* strontium titanate (space group R-3c), Sr self-interstitial: DFT-HSE06 (remark: By its imaginary polar vibration the perfect crystal would distort at 0 K, and these numbers are for the undistorted form) transition level above valence band (+2/+1) 3.40 eV, transition level below conduction band (+2/+1) 0.00 eV, transition level above valence band (+1/0) 3.40 eV, transition level below conduction band (+1/0) 0.00 eV
* SrSnV2O8 (space group C2/c), O vacancy, site 8f at 0.23 0.23 0.21: DD-RSH-CAM transition level above valence band (+2/+1) 2.77 eV, transition level below conduction band (+2/+1) 4.12 eV
* ordered ZnTe0.5Se0.5 (space group R3m), Te-on-Zn antisite defect, site 3a at 0 0 0: DFT-HSE06 transition level above valence band (-1/-2) 1.16 eV, transition level below conduction band (-1/-2) 0.39 eV
* cubic yttrium oxide, Al-Ge pair (Al_Y–Ge_Y): DFT-HSE06 transition level above valence band (+2/+1) 0.92 eV, transition level below conduction band (+2/+1) 4.73 eV, transition level above valence band (+1/-1) 3.59 eV, transition level below conduction band (+1/-1) 2.07 eV
* HgCdTeSe (space group R3m), La on Hg's site: DFT-HSE06 transition level above valence band (+1/0) 0.40 eV, transition level below conduction band (+1/0) 0.00 eV
* WZn2O4 (space group C2/c), substitutional Al impurity at the Zn site: r2SCAN with HSE06 band edges transition level above valence band (+1/0) 1.28 eV, transition level below conduction band (+1/0) 0.59 eV
* β-silicon nitride, B-C pair (B_Si–C_Si): PBE0 (remark: some electrons of B_Si–C_Si(-4) may be the host's own; B_Si–C_Si(-4) may not be converged) transition level above valence band (-3/-4) 5.72 eV
* olivine-type calcium thiosilicate, substitutional P impurity at the Si site: DD-RSH-CAM (remark: further charges may be stable) transition level above valence band (+1/-1) 3.35 eV, transition level below conduction band (+1/-1) 1.93 eV, transition level above valence band (-1/-3) 4.91 eV, transition level below conduction band (-1/-3) 0.37 eV